Al₄Rh₄Ir₄In₃Cd (space group P-43m) by SCAN => density of states within about 0.4 eV of the Fermi level 0.327 states/eV per atom
W₅NbAl₂ (space group Cmmm) by optB88-vdW => density of states within about 0.4 eV of the Fermi level 0.721 states/eV per atom
Al₄In₂N₃P₃ (space group P3m1) by rSCAN => density of states within about 0.4 eV of the Fermi level 0.041 states/eV per atom
Cr3Se4 (space group P-1) by TM => density of states within about 0.4 eV of the Fermi level 0.450 states/eV per atom, largest spin moment on one atom 2.998 μB; vs experiment: Cr3Se4 (C2/m): ordered moment 3 μB (for Cr, 4.2 K, Cr II site)
TaGeNi12Ga2 (space group I4/mmm), -4.5% biaxial strain in the (001) plane, other dimensions held by PBEsol => density of states within about 0.4 eV of the Fermi level 0.676 states/eV per atom, energy relative to the unstrained cell 75.92 meV/atom, mean in-plane stress, positive in tension -27.15 GPa
V₂Mo₂S₃Te₅ (space group P3m1) by PBEsol+SOC => density of states within about 0.4 eV of the Fermi level 0.394 states/eV per atom, largest spin moment on one atom 0.722 μB, largest orbital moment on one atom, in size 0.031 μB
PdMoS₄ (space group P2₁/c) by LAK => density of states within about 0.4 eV of the Fermi level 0.546 states/eV per atom
Y₄Sb₃Bi (space group Pmmm) by r2SCAN => density of states within about 0.4 eV of the Fermi level 0.111 states/eV per atom, energy relative to the I4/mmm order -0.483 meV/atom
TaNb6WC4 (space group P3m1), -1% biaxial strain in the (0001) plane by r2SCAN+SOC => density of states within about 0.4 eV of the Fermi level 0.369 states/eV per atom
Cr₂LuYO₈ (space group I-4m2), spin-restricted by optB86b-vdW => density of states within about 0.4 eV of the Fermi level 0.787 states/eV per atom
Al₆Ga₂Mn (space group P-62m), P-62m ordering, 67% unlike pairs by HISS (remark: not the ground state; doubtful) => density of states within about 0.4 eV of the Fermi level 0.241 states/eV per atom
Ti₂Se₃Te (space group P-6m2), -2.4% [0001] uniaxial strain by rev-vdW-DF2 => density of states within about 0.4 eV of the Fermi level 0.671 states/eV per atom, uniaxial stress, positive in tension -1.165 GPa
Zn₂Ir₄TiHf (space group I-4m2) by optB88-vdW => density of states within about 0.4 eV of the Fermi level 0.427 states/eV per atom
cubic quadruple perovskite Mn₇CaO₁₂ by PBEsol (remark: not the ground state) => density of states within about 0.4 eV of the Fermi level 0.363 states/eV per atom, largest spin moment on one atom 3.724 μB
HfZrPd12In2 (space group I4/mmm) by AM05 => density of states within about 0.4 eV of the Fermi level 0.468 states/eV per atom
GaAlNi₆Si₄ (space group P6/mmm) by LDA => density of states within about 0.4 eV of the Fermi level 0.360 states/eV per atom
Cu₄CdMg₂O₇ (space group R3m) by SOGGA => density of states within about 0.4 eV of the Fermi level 0.712 states/eV per atom
Ni₂CoWMoSi₄ (space group C2), at 16 gigapascals by rev-vdW-DF2 => density of states within about 0.4 eV of the Fermi level 0.470 states/eV per atom
Hf5TiC2N4 (space group C2/m), +0.5% biaxial strain in the (001) plane by PBEsol => density of states within about 0.4 eV of the Fermi level 0.279 states/eV per atom, energy relative to the unstrained cell 1.084 meV/atom, mean in-plane stress, positive in tension 3.138 GPa
TiV₂Ag₂Se₆ (space group P-31m) by r2SCAN => density of states within about 0.4 eV of the Fermi level 0.391 states/eV per atom, spin polarisation near the Fermi level 81.99 %, largest spin moment on one atom 1.857 μB
SnCdCu₂Te₄ (space group Aem2) by r2SCAN => density of states within about 0.4 eV of the Fermi level 0.297 states/eV per atom, energy relative to the I-42m order 55.64 meV/atom
NiZnO₂ (space group R3m), AFM ↑↓↑↓ by PBEsol => density of states within about 0.4 eV of the Fermi level 0.723 states/eV per atom, largest spin moment on one atom 1.245 μB
Ni₅PdTe₆Se₂ (space group R3m) by TM => density of states within about 0.4 eV of the Fermi level 0.614 states/eV per atom
SnV₂O₆ (space group P-31m), spin-restricted by TM => density of states within about 0.4 eV of the Fermi level 0.691 states/eV per atom